Computed values

| compound | theory | interfacial distance [Å] |
|---|---|---|
| RuAl(110) on ZrO2(210) (polar orthorhombic hafnia structure) | r²SCAN+rVV10 | 1.70 |
| Ru(0001) on CuAlO2(01−12) (delafossite structure) | r²SCAN+rVV10 | 2.07 |
| Ru(0001) on MgWO4(−111) (wolframite structure) | r²SCAN+rVV10 | 1.73 |
| SrO (110) with a Mo (110) overlayer | r²SCAN+rVV10 | 2.10 |
| PdCoO2 (01−12) with a Ta (110) overlayer | r²SCAN+rVV10 | 1.50 |
| NaF (110) with a TiN (001) overlayer | r²SCAN+rVV10 | 2.19 |
| Ta-ended Ta2B (001) with a Cr (110) overlayer | r²SCAN+rVV10 | 2.40 |
| Pt(001) on BaWO4(001) (scheelite structure) | r²SCAN+rVV10 | 2.28 |